First-principles data

| compound | system | method | r(O-Hf) at the TS, bond formed [Å] | r(H-F) at the TS, bond formed [Å] | interatomic H-O distance in the activated complex (bond cleaved by the reaction) [Å] | interatomic F-Hf distance in the activated complex (bond cleaved by the reaction) [Å] | lower bound on the imaginary frequency of the transition state [cm-1] |
|---|---|---|---|---|---|---|---|
| HfF$_4$ ($\bar{1}$11) surface | ligand transfer F* + Hhfac → hfac* + HF, which hands hfac to a top Hf atom (originally bonded to 6 F), 1.78 nm² cell | r2SCAN+rVV10 | 2.10 | 1.12 | 1.22 | 2.19 | 238 |